{"formula": "zinc tin phosphide (ZnSnP2)", "sg": "P-4m2, #115", "experiment": "ZnSnP2 (chalcopyrite, I-42d): band gap = 1.66 eV (at Γ)", "xc": "GW (G0W0@r2SCAN)", "computed least direct gap [eV]": 1.40, "quasiparticle weight at valence top": 0.76, "quasiparticle weight at conduction bottom": 0.78, "computed band gap with spin-orbit coupling [eV]": 1.36, "computed least direct gap with spin-orbit coupling [eV]": 1.38}
{"formula": "Fe2SnP", "sg": "Pmmn", "xc": "DFT-r2SCAN", "mean Bader basin volume (Fe) [Å³]": 11.5, "mean Bader basin volume (Sn) [Å³]": 21.1, "mean Bader basin volume (P) [Å³]": 15.6}